DFT results

compound & case & theory & remark & result \\
\hline
SiO$_2$ on polar Al$_{0.25}$Ga$_{0.75}$N surfaces & N atom (bonded to 1 Al at 1.83 Å and 3 Ga at 1.96 to 2.06 Å; 2.8 Å from the defect's centre; 1.2 Å into the Al0.25Ga0.75N from the interface at the metal face (0001) of Al0.25Ga0.75N) at a Ga dangling bond (backed by three N) with added F (charge 0; 0.2 Å into the Al0.25Ga0.75N from the interface at the metal face (0001) of Al0.25Ga0.75N) in a stack & HSE06 ΔSCF & atoms' shifts narrowly missed their lab check; one small model of the interface & N 1s CLS vs. the mean BE in the defect-free Al$_{0.25}$Ga$_{0.75}$N interior 0.49 eV \\
hydroxylated m-HfO$_2$($\bar{1}$11) (2.3 terminal OH nm⁻², 2.3 bridging OH nm⁻²) & reaction O-H* + ZrI4 → O-ZrI3* + HI (first ligand exchange), A$_{cell}$ = 1.31 nm² & r²SCAN+rVV10 & - & slab HOMO energy vs. vacuum before reaction -7.02 eV; slab ε$_{LUMO}$ referenced to the vacuum level (before reaction) -2.18 eV \\
initially bare diamond(100), with symmetric dimers (2×1), after adsorbing 4.0 HF per nm² & removal of one surface atom as CF2(g), 1.01 nm² cell & HSE06//r²SCAN+rVV10 & not checked against measurements; an upper bound; r2SCAN+rVV10's magnetism here may be an artefact & E$_{rem}$, lowest value among the sites found, any ligands sourced from the surface 8.51 eV \\
Pca2₁ ZrO$_2$ with 6.25% Nd on cation sites, compensated by vacancies on 1.56% of O sites & (111) film, -2% biaxial strain, Zr$_{30}$Nd$_2$O$_{63}$ SQS cell, homogeneous polarization switching with polar and spacer layers interchanged & PBEsol & the same calculation in r2SCAN+rVV10 missed its lab check; real films switch at far lower fields & forward intrinsic coercive field (maximum-slope estimate from the switching path) 6.4 MV/cm; intrinsic coercive field from max. dE/dP along the path, backward switching 2.7 MV/cm \\
product complex for the gas-phase ligand-exchange reaction GaF$_3$ + SiH$_2$I$_2$ → GaF$_2$I + SiH$_2$FI & S = 0 & ωB97X-D3(BJ) & - & r(Ga–F) of the scissile bond 4.82 Å; bond order (Mayer) of the Ga–F bond broken on going from reactants to products 0.00; r(Si–I) of the scissile bond 5.20 Å; bond order (Mayer) of the Si–I bond broken on going from reactants to products 0.00; separation of the gallium and iodine atoms between which the reaction forms a bond 2.44 Å; Ga-I MBO (bond formed on reaction) 1.16 \\
silicon & $\mathrm{In_{Si}}$-$\mathrm{Cr_{i}}$, total magnetic moment 4 μB for q = +1 and 5 μB for q = 0 & HISS & - & ΔQ (+1/0) 1.68 amu^½ Å; peak atomic displacement for the +1/0 charge-state pair 0.11 Å \\
dual cation-doped m-ZrO$_2$ (P21/c) with La on 6.25% and Sc on 6.25% of cation sites and charge-compensating vacancies on 3.12% of O sites & zero stress, one Zr$_{28}$La$_2$Sc$_2$O$_{62}$ special quasirandom structure (SQS) & HSE06 & not checked against measurements & direction-averaged optical permittivity 4.42 \\
α-quartz silica & $\mathrm{Hf_{Si}}$-$\mathrm{Sn_{Si}}$, charge +1, spin 1/2, about C1 symmetry, nucleus: Si with 4 O at 1.59 to 1.63 Å, 3.71 Å from the atom with the most spin, mean of 2 alike & r²SCAN on HSE06 geometries & - & spin-up minus spin-down electron count in the atom's Voronoi cell 0.000 electrons \\
Si-O bond-breaking step in wet etching of Al silicate by aqueous H$_3$PO$_4$ (cluster model SiF$_3$-OAl(OH)$_2$(H$_2$O)) & with 3 extra explicit water molecules and 1 M etchant, via an associative route & ωB97M-V/C-PCM//B3LYP-D4 & this method missed its lab check; includes the metal's uptake of water; the metal may hold too few waters; forms with a further bridge, which can be much lower, were left out & Gibbs free energy of association of the separated reactants into the reactant complex at 25 °C -22.1 kJ mol⁻¹; G$_{rel}$ of the Si–O bond-forming, H-transfer transition state TS1 (25 °C, zero at separated reactants) -1.5 kJ mol⁻¹; Gibbs energy change from the separated reactants to the first intermediate (adduct) at 25 °C -27.8 kJ mol⁻¹; G(TS2, 2 H transfers) − G(separated reactants) at 25 °C 11.2 kJ mol⁻¹; Gibbs free energy of the second intermediate (adduct) relative to the separated reactants at 25 °C -1.7 kJ mol⁻¹; Gibbs free energy of TS3 (Si-O bond formation) relative to the separated reactants at 25 °C -5.2 kJ mol⁻¹ \\
oxidation by CH3C(O)OOH(aq) of the Si-C bond of the Si(OH)$_2$F-CH$_3$ cluster, a model of low-k organosilicate & stepwise oxidative pathway, 1 M etchant, 3 added explicit waters & PBE0-D3(BJ)/SMD//B3LYP-D4 & this method missed its lab check; B3LYP-D4 and ωB97M-V disagree, so the saddle may be misplaced & Δ‡G at 25 °C (greatest increase from the reactants or any preceding local minimum) 125.3 kJ mol⁻¹; log10 of the pseudo-first-order Eyring rate constant per bond in s⁻¹ at 25 °C and 1 mol/L etchant -9.2 \\
amorphous oxide of Ga and Zn in the atomic ratio 1:1 & Ga atom (bonded to 4 O; 3.84 Å from the defect) at an O vacancy holding one H (charge +1; as H on metal; the missing O was bonded to 2 Ga and 1 Zn; nearest metals Ga at 1.8 Å, Zn at 2.0 Å, Ga at 3.1 Å, Ga at 3.5 Å and Zn at 3.6 Å) & HSE06 on r²SCAN geometries & such values missed their lab check; a learned potential made the glass & nuclear quadrupole coupling constant C_Q of ⁷¹Ga 18.1 MHz \\
alpha-alumina & $\mathrm{Cl_{O}}$-$\mathrm{Cl_{O}}$, charge +1, spin 1/2, about C1 symmetry, nucleus: O with 4 Al at 1.80 to 2.01 Å, 1.8 Å from the atom with the most spin & r²SCAN on HSE06 geometries & this charge is never the stable one; in a test radical the isotropic part was over 25% off the all-electron value & isotropic hyperfine interaction with the oxygen-17 nucleus -57.6 MHz; axial component of the ¹⁷O hyperfine tensor, (A∥ − A$_{iso}$)/2 -5.17 MHz \\